According to r2SCAN+rVV10, the reaction In-O + H2 → In-H + H-O of one molecule with one In-O bond in amorphous InGaZnO4 (at one 2.18 Å bond picked as typical, with the attacked In bonded to 5 O, and the leaving O to 1 Ga, 1 Zn and 1 In at angles of 114° and 126° to the bond, in the product) (remark: a learned potential made the glass; other bonds change too; reducing the cations instead may be far more favourable) has an interatomic distance from the attacked In center to the leaving-group O of 3.26 Å, a distance between the attacked In and the attacking H of the molecule of 1.97 Å, a H···H distance (attacking atom of the molecule to transferred atom) of 2.02 Å and a separation between the departing oxygen and the hydrogen being transferred of 0.99 Å.